Simulation summary

* W3Se2Te4 (P3m1): DFT-LDA harmonic average of the effective mass of holes over crystal directions 0.658 m_0
* C5H5BO4 (P21/c): r²SCAN+D3(BJ)-ATM harmonic average of the effective mass of holes over crystal directions 2.401 m_0
* GeBi2Sb2S7 (P-3m1): r²SCAN+rVV10 harmonic average of the effective mass of holes over crystal directions 0.677 m_0
* AgPbSeF (P4/nmm), -2% biaxial strain in the (001) plane: r²SCAN+rVV10 harmonic average of the effective mass of holes over crystal directions 0.819 m_0
* FeBiTe (P21/c), in the FeSbTe lattice: DFT (PBEsol) (remark: doubtful: the gap is so narrow that the bands may be inverted) harmonic average of the effective mass of holes over crystal directions 0.445 m_0
* BeHgZn3Se5 (C222), C2 order with 40% unlike pairs: DFT (PBEsol) harmonic average of the effective mass of holes over crystal directions 0.217 m_0
* K2AcBiTe4 (P2/m): r2SCAN meta-GGA harmonic average of the effective mass of holes over crystal directions 0.685 m_0
* C5N4 (R3c), (11-20) plane strained biaxially by +2%: PBEsol+D3(BJ) (remark: doubtful) harmonic average of the effective mass of holes over crystal directions 3.478 m_0
* Sr4PbO5 (I4): r2SCAN meta-GGA (remark: doubtful) harmonic average of the effective mass of holes over crystal directions 0.835 m_0
* magnesium diarsenate (P-1): DFT (PBEsol) (remark: doubtful) harmonic average of the effective mass of holes over crystal directions 4.106 m_0
* tristrontium tungstate (C2/m), ε_biax = +2% in the (010) plane, all other strains zero: MS2 harmonic average of the effective mass of holes over crystal directions 2.692 m_0
* indium gallium zinc oxide (R3m), (10-10) plane strained biaxially by +1.5%: DFT (PBEsol) (remark: doubtful) harmonic average of the effective mass of holes over crystal directions 1.000 m_0